First-principles data

alpha-quartz SiO2 (P3221), C on Si's site next to interstitial Cu, in its lowest form at each charge; hybrid DFT (HSE06) (remark: the supercell may bias an open shell's anisotropy; not checked against measurements); slope of the defect formation energy versus biaxial strain in the (001) plane (tensile positive) for charge state 0: -186 meV/%; strain derivative of the defect formation energy for uniaxial stress along [100] (tensile strain positive), charge state 0, minimum over defect orientations: -103 meV/%; strain derivative of the defect formation energy for uniaxial stress along [100] (tensile strain positive), charge state 0, maximum over defect orientations: -62 meV/%
reaction YCl3(OH2)(g) + e⁻ → YCl2(OH2)⁺(g) + Cl⁻(g) + e⁻; CCSD(T)//ωB97X-D3(BJ) (remark: not checked against measurements); reaction threshold energy from thermochemistry at 0 K: 7.78 eV
an adlayer of MoCp on Si-terminated Mo3Si(110), 1.35 nm² cell; r2SCAN+rVV10//rev-vdW-DF2 (remark: not checked against measurements; at best metastable in rev-vdW-DF2; a forced packing, past saturation); average formation energy per adsorbate with respect to solid Mo, CH4 gas and H2 gas, 5.9 adsorbates/nm²: 7.55 eV
amorphous GaZnO_x (Ga/Zn = 1/5), Ga atom (neighbours O at 1.84, 1.93, 1.94, 1.98 and 2.11 Å; nearest metal Zn at 2.91 Å; 4.17 Å from the defect) at interstitial H (charge 0; as H on metal; nearest metals Zn at 1.7 Å, Zn at 1.8 Å, Zn at 3.0 Å, Zn at 3.1 Å and Zn at 3.3 Å); LAK on r2SCAN geometries (remark: a learned potential made the glass; this form is never the stable one in HSE06); s contribution to the local spin moment in the PAW sphere: -0.001 electrons; p-orbital spin population in the atom's PAW sphere: 0.000 electrons; d component of the site-projected spin magnetisation (PAW sphere): 0.001 electrons